Calculated properties

We ran harmonic transition-state theory on RPBE//rev-vdW-DF2 on decomposition of adsorbed CH3C(C)(CH2)NH2 to adsorbed CH3C(C)NH2 and adsorbed CH2 on the Co(0001) surface and found that its log10(kf/s⁻¹) at 200 °C is 8.1, its log10(kf/s⁻¹) at 300 °C is 9.0, its log10(kf/s⁻¹) at 400 °C is 9.6 and its log10 of the reverse rate constant in s⁻¹ at 300 °C, per site at unit coverages is 6.3. When the B–Cd pair (neutral atoms, isolated) (lowest state identified, atoms colliding head-on, vs. initial relative kinetic energy) is calculated with scalar-relativistic CCSD(T) (remark: not checked against measurements), the apsis of the collision at 1 eV is 1.835 Å, the apsis of the collision at 3 eV is 1.632 Å, the apsis of the collision at 10 eV is 1.355 Å, the apsis of the collision at 30 eV is 1.080 Å, the apsis of the collision at 100 eV is 0.812 Å and the apsis of the collision at 300 eV is 0.605 Å. When a surface Ni atom (bonded to 6 Al and 4 Ni, and to C of the adsorbate; 0.1 Å above the adsorbate-free surface's top heavy atom) beside intact adsorbed CF2 on bare NiAl(110) surface (θ = 1.08 nm⁻²) is calculated with RPBE ΔSCF on r²SCAN+rVV10 geometries (remark: its lab check passed, but had no case like this; at best metastable, as a reacted form is lower), the Ni 2p3/2 binding energy (referenced to the Fermi level, calibrated to one measured line) is 853.48 eV and the Ni 2p3/2 chemical shift referenced to the substrate's own Ni 2p3/2 line is 0.61 eV. We ran GGA-PBEsol on Mo at the Σ5 (310)[001] symmetric tilt grain boundary in fcc Cu (substituting for Cu, 2.47 solute atoms per nm²) (remark: the functionals differ on the solute's moment) and found that its moment on the Mo solute atom is 0.00 μ_B. When one triplet O2 molecule in fluorosilicate glass (SiOF) with 7% F (modelled as Si36F8O68) (at one cell's bottleneck, in a ring of 8 Si and 8 O atoms, centred 2.46 Å from the nearest atom of the undisturbed glass, closest contact O to O 2.63 Å) is calculated with r²SCAN on r²SCAN+rVV10 geometries (remark: not checked against measurements; the glass is a bond-switching model; the search can miss sites where the gas takes an electron or reacts; the top is approximate, as no saddle converged), the Ea for permeation (highest transition state on the easiest route through the glass vs. the free gas) is 0.33 eV and the diffusion energy barrier ΔE_diff (top of the easiest pathway through the glass, with the lowest-energy site as zero) is 0.43 eV. When Fe-doped monoclinic Hf0.5Zr0.5O2 (P21/c) with Fe on 12.5% of cation sites and charge-compensating vacancies on 3.12% of O sites (unstressed, disorder represented by a single Hf14Zr14Fe4O62 quasirandom cell) is calculated with GGA-PBEsol (remark: not checked against measurements), the energy referenced to the polar Pca21 structure is -52.0 meV per formula unit. We ran HSE06 on r²SCAN geometries on an In atom (bonded to 5 O at 2.10 to 2.15 Å) in amorphous 2:1:2 indium-gallium-zinc oxide (quenched sample no. 3, free of defects) (remark: such values missed their lab check, which had only other elements; a learned potential made the glass) and found that its nuclear quadrupole interaction constant C_Q(¹¹⁵In) is 214 MHz. When an O atom (neighbours Ga at 1.86 Å (which has 4 O), Ga at 1.86 Å (4 O), Zn at 2.06 Å (4 O); 2.3 Å from the defect) at an O vacancy (charge +2; the missing O was bonded to 1 In, 1 Ga and 1 Zn; nearest metals Ga at 2.3 Å, Zn at 2.4 Å, In at 2.5 Å, Ga at 2.7 Å and Zn at 3.2 Å) in amorphous In-Ga-Zn oxide (In:Ga:Zn = 1:3:6) is calculated with r²SCAN with a full core hole (remark: such values missed their lab check; a learned potential made the glass), the shift in the O K-edge absorption threshold with respect to the same atom without the defect is 0.35 eV and the centre-of-gravity shift of the O K-edge absorption spectrum with respect to the same atom in the defect-free cell is 0.15 eV. When the reaction O(surface) + 2 HF(g) → 2 F(surface) + H2O(g) on rearranged fluorinated m-ZrO2(-111) with surface F, after 0.8 O/nm² are each replaced by 2 F (surface area of 1.33 nm² per cell) is calculated with RPBE//r²SCAN+rVV10 (remark: not checked against measurements; a rebuilt layer, which a real surface needn't reach), the cumulative average reaction energy up to this coverage, starting from zero is -0.36 eV. We ran HSE06-D3(BJ)//r²SCAN+rVV10 on the etch step *ZnCl + HCl(g) → *ZnCl-Cl + H (on 1 O) (HCl splitting its H-Cl bond; once the site has reacted with 1 HCl) on InGaZnO4 (amorphous, clean surface) (at a site with one Zn that starts bonded to O at 1.96, O at 1.97, O at 2.05 and Cl at 2.30 Å, 1.16 nm² cell) (remark: not checked against measurements; one patch of a glass that a learned potential made; the reference surface relaxed to a lower form) and found that its ΔE_ads prior to reaction (< 0 when bound) is -0.43 eV and its product energy relative to the separated reactants is -0.98 eV. When Y adatom on free-standing graphene with a tetravacancy (one C and its three nearest neighbours removed) (in its adsorbed configuration) is calculated with r²SCAN+rVV10, the Bader charge of Y is 1.50 e, the Y magnetic moment (Hirshfeld) is 0.81 μ_B, the net spin moment is 1 μ_B and the nearest-neighbor Y–C distance is 2.56 Å. We ran rev-vdW-DF2 on Sb in place of one Nb atom 0.7 Å below the Si-terminated NbSi2(10-12) surface (Sb relaxes off the site) (remark: this method missed its lab check on pure metals; reference state: metastable, as a structure with a displaced host atom lies lower) and found that its solute segregation energy (zero at the corresponding site 4.1 Å deep, negative where this site is more stable) is -3.52 eV.